{"formula": "CoSi₂", "case": "(110) thin film, thickness ~8 Å, Ti replacing the outermost Si atoms", "xc": "PBEsol", "mean NN distance [Å]": 2.297, "separation of the outermost nuclei along the surface normal [Å]": 6.115, "shortest interatomic distance between a substituted site and the remainder of the film [Å]": 2.304}
{"formula": "ScGe2SbTe5", "sg": "P3m1", "case": "P substituting for Te (next to 3 Ge and 3 Sc), 5% P", "xc": "rev-vdW-DF2", "a-axis length [Å]": 4.184, "lattice constant c [Å]": 17.00, "mean dopant–neighbour distance over the 6 closest atoms [Å]": 2.757, "change in average atomic volume [%]": -1.857}